We ran TPSS on HfNbAlC (P-3m1) (remark: doubtful: it includes the strain energy of another functional's geometry) and found that its formation energy is -0.66 eV per atom.
We ran PET-OMat-S (machine-learned potential) on ZrNbSiGe (Pmm2) and found that its formation energy is -0.40 eV per atom.
We ran DFT-PBE on PbSi (Pm-3m) and found that its formation energy is 0.59 eV per atom.
Experiment gives GeO2 (phase not stated) a formation enthalpy of -535 kJ/mol, or -1.85 eV/atom. We ran WC on ideal beta-cristobalite GeO2 (Fd-3m) and found that its formation energy is -1.33 eV per atom.
When PdCd3 (Pm-3m) is calculated with DFT-PBE, the formation energy is -0.21 eV per atom.
When Cr6GaBi (P-6m2) is calculated with SevenNet-0 (machine-learned potential), the formation energy is 0.32 eV per atom.
We ran rev-vdW-DF2 on NbMoSeSTe2 (P3m1) and found that its formation energy is -0.60 eV per atom.
We ran LAK on SbB3O6 (C2) and found that its formation energy is -2.35 eV per atom.